Simulation summary

MoZn₃ (P4/mmm) by HSEsol+SOC → volume 14.2 Å³/atom
WAlO4 (C2/m), -2% biaxial strain in the (001) plane by DFT-PBEsol (remark: without LO-TO splitting) → top optical phonon 890 cm-1
Rb₂YScSe₄ (P2/m), uniaxial strain ∥ [001]: -1.2% by DFT-PBEsol → static permittivity 14.1
Sc₄HfCd (P4/mmm) by DFT-r2SCAN → calculated band gap 0.00 eV